Simulation summary

r²SCAN ΔSCF on r²SCAN+rVV10 geometries gives a surface O atom (bonded to H and Hf, and to Zn of the adsorbate; accepting an H bond from O; level with the adsorbate-free surface's top heavy atom) beside intact adsorbed ZnEt2 on hydroxylated monoclinic HfO2(-111), with 2.3 terminal OH and 2.3 bridging OH per nm² (coverage 0.76 per nm²) (remark: its lab check passed, but had no case like this) a core-level O 1s binding energy (from the vacuum level of the adsorbate-free surface, calibrated to one measured line) of 536.61 eV, a core-level O 1s binding-energy shift (relative to the substrate's own line) of 1.40 eV, an initial-state part of the O 1s shift (relative to the substrate's own line) of 0.38 eV and a final-state (screening) part of the O 1s shift (relative to the substrate's own line) of 1.02 eV.
DD-PBE0 on HSE06 geometries predicts that the vacancy–Ga complex (VIn–GaZn) in indium gallium zinc oxide (InGaZnO4) (P2/m) (spin-1/2 center of net charge -1 and roughly Cs symmetry, at the In position an average of 2.19 Å from 6 O atoms, row-wise Ga/Zn order) has a net spin on all the Ga atoms of 0.00 electrons, a net spin on all the In atoms of -0.01 electrons, a net spin on all the O atoms of 1.00 electrons and a net spin on all the Zn atoms of 0.01 electrons.
r²SCAN+rVV10 gives a cluster of 5 Zn atoms on a WSe2 monolayer (most stable configuration found, no reaction with the surface) (remark: this method missed its lab check; a larger cell may hold a lower, longer shape) a binding energy per atom against isolated adatoms (positive if bound) of 0.33 eV, an energy to detach one atom as an isolated adatom of 0.38 eV, an energy per atom relative to the bulk metal of 1.18 eV, a binding energy per atom against free atoms (positive if bound) of 0.51 eV and an energy to split into adsorbed clusters of 3 and 2 atoms of 0.69 eV.
ωB97M-V//ωB97X-D3(BJ) gives the gas-phase dissociation SnMeF2⁻ → SnMeF + F⁻ (remark: not checked against measurements) a dissociation energy at 0 K of 3.09 eV.
r²SCAN+rVV10//rev-vdW-DF2 gives star-C4 adsorbed on Al/Ni-terminated NiAl(110) (star-C4: three bare carbon atoms around a fourth) (remark: the same calculation in rev-vdW-DF2 missed its lab check) a formation energy (against CH4(g) and H2(g)) of 10.12 eV.
r2SCAN meta-GGA predicts that an In atom (bonded to 6 O at 2.16 to 2.25 Å) in a-InGaZnO (In:Ga:Zn = 4:2:3) (quenched structure 6, no defects) (remark: such values missed their lab check, which had only other elements; a learned potential made the glass) has a quadrupole coupling C_Q of ¹¹⁵In of -141 MHz and a field-gradient asymmetry η of 0.39.
r2SCAN meta-GGA gives interstitial Mo in alpha-Al2O3 (R-3c) (in its lowest form at each charge) (remark: the supercell may bias an open shell's anisotropy; not checked against measurements) a lowest principal value of the elastic dipole (positive if it expands the crystal) (charge +2, Fermi level at the valence band top) of 24.7 eV, a middle principal value of the elastic dipole (positive if it expands the crystal) (charge +2, Fermi level at the valence band top) of 24.7 eV and a highest principal value of the elastic dipole (positive if it expands the crystal) (charge +2, Fermi level at the valence band top) of 45.4 eV.
HSE06 hybrid DFT predicts that a Ru interstitial (Ru_i) in monoclinic ZrO2 (P21/c) (each chemical potential set to the energy per atom of the pure element) (remark: a lower state may be missing; a hybrid suits this metal reservoir poorly; not checked against measurements) has a formation energy with Fermi level in mid gap of 2.85 eV, a most stable charge with Fermi level in mid gap of 2 e, a formation energy with Fermi level at valence band top (charge +4) of -5.41 eV, a formation energy with Fermi level at valence band top (charge +3) of -4.23 eV, a formation energy with Fermi level at valence band top (charge +2) of -2.41 eV and a formation energy with Fermi level at valence band top (charge +1) of 0.52 eV.
B2GP-PLYP-D3(BJ)//ωB97X-D3(BJ) predicts that the gas-phase dissociative ionization e⁻ + PMe2 → PMe + CH3⁺ + 2 e⁻ (remark: not checked against measurements) has a thermochemical threshold energy at 0 K of 12.58 eV.
r²SCAN+rVV10 predicts that P21/c-phase ZrO2 with 3.12% of cation sites Y, 3.12% of cation sites Sc and 1.56% of O sites vacant to compensate charge (relaxed lattice parameters and positions (zero stress), one Zr30YScO63 SQS, no configurational averaging) has an effective coordination number of O of 3.4 and a mean bond length of O of 2.142 Å.
DFT (PBEsol) gives In5/Ru(0001) (most stable configuration found, no reaction with the surface) (remark: the same calculation in r2SCAN+rVV10 missed its lab check; a larger cell may hold a lower, longer shape) a binding energy per atom against isolated adatoms (positive if bound) of 0.13 eV, an energy to detach one atom as an isolated adatom of 0.19 eV, a binding energy per atom against free atoms (positive if bound) of 3.64 eV and an energy to split into adsorbed clusters of 3 and 2 atoms of 0.23 eV.
LAK on r²SCAN geometries predicts that a Zn atom (bonded to 3 O; 2.37 Å from the defect) at interstitial H (charge +1; as a hydroxyl; nearest metals Zn at 2.4 Å, Zn at 2.4 Å, Zn at 2.4 Å, Zn at 2.5 Å and Zn at 2.5 Å) in amorphous indium-zinc oxide (1:5 In:Zn) (remark: such values missed their lab check; a learned potential made the glass) has a quadrupole coupling C_Q of ⁶⁷Zn of 50.1 MHz.
RPBE + transition-state theory with r²SCAN vibrations gives the Al surface vacancy on Al-terminated D0_22-Al3V(101) (most stable termination, unreconstructed) (remark: the same calculation in r2SCAN missed its lab check on pure metals' adatoms; a lower form of the defect may exist; this ideal face wouldn't be stable in equilibrium) a log10 of the defect's own diffusion coefficient in cm²/s at 300 °C (across [010]) of -8.8, a log10 of the surface mass-transport diffusivity δD in cm³/s at 100 °C (across [010], stoichiometric crystal) of -25.4, a log10 of the surface mass-transport diffusivity δD in cm³/s at 300 °C (across [010], stoichiometric crystal) of -19.7 and a log10 of the surface mass-transport diffusivity δD in cm³/s at 400 °C (across [010], stoichiometric crystal) of -18.2.
CCSD(T)//ωB97X-D3(BJ) gives gaseous AlMe2(NHMe) (name: dimethyl(methylamido)aluminium) (remark: not checked against measurements) an adiabatic ionization energy of 8.33 eV.
r²SCAN ΔSCF gives an O atom (neighbours Ga at 1.87 Å (which has 4 O), Zn at 1.91 Å (5 O), In at 2.13 Å (4 O), Zn at 2.16 Å (3 O); 2.5 Å from the defect) at interstitial H (charge -1; as H on metal; nearest metals Zn at 1.7 Å, Zn at 1.9 Å, In at 2.2 Å, Zn at 2.7 Å and Ga at 3.5 Å) in a-InGaZnO (In:Ga:Zn = 1:1:2) (remark: not checked against measurements; a learned potential made the glass; usually not the lowest form at this charge; without the cell's charged background, about 0.2 eV higher per unit of positive charge) a core-level O 1s binding-energy shift (relative to its element's mean in the defect-free film) of 0.20 eV.
transition-state theory with Eckart tunneling on PW6B95-D3(BJ)//ωB97X-D3(BJ) gives the insertion channel of the gas-phase SiH2 + AlF3 reaction leading to Al(SiH2F)F2 (remark: the same calculation in ωB97M-V missed its lab check on rates; in ωB97M-V at 300 °C it's limited by collisions, so only an upper bound; overstated, as the saddle lies below the reactants; may be far slower at low pressure) a log10 of the rate constant in cm³ molecule⁻¹ s⁻¹ (100 °C, high-pressure limit) of -9.3, a log10 of the rate constant in cm³ molecule⁻¹ s⁻¹ (200 °C, high-pressure limit) of -9.3, a log10 of the rate constant in cm³ molecule⁻¹ s⁻¹ (300 °C, high-pressure limit) of -9.2 and a log10 of the rate constant in cm³ molecule⁻¹ s⁻¹ (400 °C, high-pressure limit) of -9.2.
optB88-vdW on rev-vdW-DF2 geometries predicts that an ordered monolayer of the phosphonic acid C12H11O3P (R-PO(OH)2 → RPO3H* + ½ H2, R = biphenyl-4-yl) on bare Cu(111) (5.21 molecules per nm², 2 per cell) (remark: not checked against measurements) has a reaction energy per molecule (from the uncoated surface and the gas, negative if favourable) of -1.64 eV.
HSE06 hybrid DFT gives the O–F complex (ON–FO) in sinoite (Si2N2O) (lowest-energy structure taken separately for each charge) (remark: not checked against measurements) a transition level above the valence band top at a hydrostatic volume change of -1.5% (0/-2) of 5.386 eV, a transition level above the valence band top at a hydrostatic volume change of +1.5% (0/-2) of 5.280 eV, a transition level above the valence band top at -2% biaxial strain in the (001) plane (0/-2) of 5.405 eV, a transition level above the valence band top at +2% biaxial strain in the (001) plane (0/-2) of 5.278 eV, a transition level above the valence band top at -1% strain under uniaxial stress along [100] (0/-2) of 5.448 eV and a transition level above the valence band top at +1% strain under uniaxial stress along [100] (0/-2) of 5.209 eV.
r²SCAN+rVV10 gives the reaction Si-O + H2 → Si-H + H-O of one molecule with one Si-O bond in Si32P4O74 supercell representing PSG with Si/P = 8 (at the top of the barrier, for one 1.63 Å bond picked for a low TS, first shell of attacked Si: 4 O, of leaving O: 2 Si, angle at that O: 127°) (remark: the glass is a bond-switching model) a Bader charge of the attacked Si of 3.22 e, a Bader charge of the leaving O of -1.53 e, a Bader charge of the molecule's attacking H of -0.53 e and a Bader charge of the transferred H of 0.48 e.
optB88-vdW//rev-vdW-DF2 gives PF2(ads) → PF(ads) + F(ads) on hexagonal MoSi2(10-11) (Si termination) (remark: not checked against measurements; the surface itself rearranges) a reaction energy (each species adsorbed separately) of -0.34 eV.
RPBE on rescaled rev-vdW-DF2 geometries gives Br substituting for one Al atom in the top layer of Al/Ir-terminated IrAl(110) (bromine relaxes away from the ideal site) (remark: the same calculation in rev-vdW-DF2 missed its lab check on pure metals) a substitution energy (Br taken from gaseous HBr minus ½ H2, Al returned to solid Al) of 1.92 eV and a segregation energy (from the like site 4.4 Å deep, negative if this site is favored) of -5.64 eV.
r²SCAN-D4//ωB97X-D3(BJ) predicts that dissociative electron capture by gaseous MoOI2 to give MoI2 + O⁻ (remark: not checked against measurements) has a thermochemical threshold energy at 0 K of 5.21 eV.
r²SCAN on HSE06 geometries gives the Zn–Ge complex (ZnSi–GeSi) in diamond cubic Si (Fd-3m) (charge 0, spin 1, about Cs symmetry, nucleus: Si with 1 Zn at 2.33 Å and 3 Si at 2.34 Å, 3.98 Å from the atom with the most spin) (remark: the ground state is unsure) a net spin on the atom (in its Voronoi cell) of 0.012 electrons.
HSE06 on r²SCAN geometries gives an O atom (bonded to 3 In; 3.01 Å from the defect) at an O vacancy holding one H (charge -1; as H on metal; the missing O was bonded to 3 In and 1 Ga; nearest metals In at 1.7 Å, Ga at 2.2 Å, In at 2.2 Å, Ga at 2.5 Å and Ga at 3.5 Å) in amorphous In-Ga oxide (In:Ga = 2:1) (remark: such values missed their lab check; a learned potential made the glass; metals trap two of the electrons, and in HSE06 such forms are almost never as stable as charge +1) a quadrupole coupling C_Q of ¹⁷O of 3.68 MHz.